DFT results

MoCrAs3 in C2/m was studied in r²SCAN, where its Fermi-level DOS projected onto Mo 4d orbitals (per eV per Mo atom) equals 0.67, its Fermi-level DOS projected onto Cr 3d orbitals (per eV per Cr atom) equals 0.71, its Fermi-level DOS projected onto As 4s orbitals (per eV per As atom) equals 0.020 and its Fermi-level DOS projected onto As 4p orbitals (per eV per As atom) equals 0.24.
BaFeF6 in I4/mmm was studied in r2SCAN+U, where its in-plane (ab) hole effective mass equals 1.0 m_0.
Pt2Bi3Sb in P2_1 was studied in r2SCAN+rVV10, where its n(Sb 5s) per atom summed over filled states equals 1.7, its band center ε_5s − EF of occupied Sb states equals -9.40 eV, its n(Sb 5p) per atom summed over filled states equals 3.3 and its band center ε_5p − EF of occupied Sb states equals -3.32 eV.
Mg3Zn in Cmcm was studied in r²SCAN, where its DOS(EF) equals 0.34 per eV per atom.
Within r²SCAN, CuMnGaSe3 in Cm is found to have an energy above hull (E_hull) of 22 meV atom⁻¹, a cohesive energy per atom of 3.60 eV per atom and a ρ_calc of 5.15 g cm⁻³.
Within r2SCAN+rVV10, C30H32N2O2S2Si2 in P-1 is found to have a stiffness matrix element C45 of 0.7 GPa, a stiffness matrix element C46 of 0.8 GPa and a stiffness matrix element C56 of -0.4 GPa.
RbCa2Ta3O10 in P4/mmm was studied in r²SCAN, where its calculated energy band gap equals 2.73 eV.
Within r²SCAN, Au4BiSb in F-43m is found to have an average volume of gold atoms by Bader partitioning of 19.8 Å3, an average volume of bismuth atoms by Bader partitioning of 23.7 Å3 and an average volume of antimony atoms by Bader partitioning of 24.3 Å3.
Within r²SCAN, GaZrTe in P4/nmm is found to have a stiffness matrix element C11 of 156 GPa, a stiffness matrix element C12 of 75.0 GPa, a stiffness matrix element C13 of 55.2 GPa, a stiffness matrix element C33 of 118 GPa, a stiffness matrix element C44 of 63.3 GPa and a stiffness matrix element C66 of 96.4 GPa.
Within r²SCAN, ZrNiSb in Pnma is found to have a shear modulus G of 59.0 GPa, an E-modulus of 156 GPa, a Poisson's ratio of 0.32, a ρ_calc of 8.45 g cm⁻³, a bulk modulus B of 145 GPa and a universal elastic anisotropy (AU) of 0.32.
LaRhSiN in P4/nmm was studied in r²SCAN, where its stiffness matrix element C11 equals 228 GPa, its stiffness matrix element C12 equals 114 GPa, its stiffness matrix element C13 equals 113 GPa, its stiffness matrix element C33 equals 315 GPa, its stiffness matrix element C44 equals 78.7 GPa and its stiffness matrix element C66 equals 101 GPa.
Zr4PN2S in P-6m2 was studied in r²SCAN (remark: metallic, and in good metals electrons carry most of the heat), where its Pugh ratio (K/G) equals 1.70, its longitudinal sound velocity equals 7.24 km/s, its transverse sound velocity equals 4.15 km/s, its vm equals 4.61 km/s, its θD equals 556 K and its minimum phonon thermal conductivity equals 1.4 W m-1 K-1.
Within r²SCAN, Bi2CuO4 in I4cm is found to have an E(VB) − E(VB−1) in the spin channel of the valence-band maximum of 0.72 eV.
C15H17N3O2S in P-1 was studied in r2SCAN with spin–orbit coupling, where its valence-band spin splitting Δv equals 0.00 meV, its spin-splitting coefficient αVB equals 0.00 eV Å, its conduction-band spin splitting Δc equals 0.00 meV and its spin-splitting coefficient αCB equals 0.00 eV Å.
Na2BaSi4 in Ima2 was studied in r2SCAN shifted to the HSE06 gap, where its index of refraction along a at a wavelength of 589 nm equals 4.30, its refractive index along the b axis at 589 nm equals 4.17 and its real part of the refractive index for E ∥ c at 589 nm equals 4.29.
In2PaNbO8 in Cmmm was studied in r2SCAN shifted to the HSE06 gap, where its index of refraction along a at a wavelength of 589 nm equals 2.21, its refractive index along the b axis at 589 nm equals 2.02 and its real part of the refractive index for E ∥ c at 589 nm equals 2.25.
Within r2SCAN+rVV10, RbLi2AsI6 in R-3 is found to have an occupied I 5p band center relative to the valence band maximum of -1.21 eV.
Within r²SCAN, Pd2PtGa in Fmmm is found to have a stiffness matrix element C11 of 222 GPa, a stiffness matrix element C12 of 167 GPa, a stiffness matrix element C13 of 164 GPa, a stiffness matrix element C22 of 245 GPa, a stiffness matrix element C23 of 154 GPa and a stiffness matrix element C33 of 242 GPa.
Within r²SCAN, RuPtAl2 in P4/mmm is found to have an average volume of ruthenium atoms by Bader partitioning of 21.4 Å3, an average volume of platinum atoms by Bader partitioning of 23.5 Å3 and an average volume of aluminum atoms by Bader partitioning of 4.7 Å3.
AuGeF6 in P-1 was studied in r2SCAN+rVV10, where its CBM effective mass equals 44.00 m_0.
Ca4CePu3N8 in R-3m was studied in r²SCAN, where its nearest-neighbour bond length d(Pu–N) equals 2.37 Å, its nearest-neighbour bond length d(Ce–N) equals 2.41 Å and its nearest-neighbour bond length d(Ca–N) equals 2.56 Å.
Ni3VSe2S2 in Cmm2 was studied in HSE06, where its magnitude of the largest Ni magnetic moment within atomic spheres equals 0.94 Bohr magnetons and its magnitude of the largest V magnetic moment within atomic spheres equals 0.13 Bohr magnetons.
Within r²SCAN, Sr3CaZn8 in R3m is found to have a Fermi-level DOS projected onto Sr 4d orbitals (per eV per Sr atom) of 0.97, a Fermi-level DOS projected onto Ca 3d orbitals (per eV per Ca atom) of 0.78 and a Fermi-level DOS projected onto Zn 3d orbitals (per eV per Zn atom) of 0.008.
Within r²SCAN, La3Fe2Al3 in C2/m is found to have a Fermi-level DOS projected onto La 5d orbitals (per eV per La atom) of 0.59, a Fermi-level DOS projected onto La 4f orbitals (per eV per La atom) of 0.077, a Fermi-level DOS projected onto Fe 3d orbitals (per eV per Fe atom) of 0.55 and a Fermi-level DOS projected onto Al 3p orbitals (per eV per Al atom) of 0.34.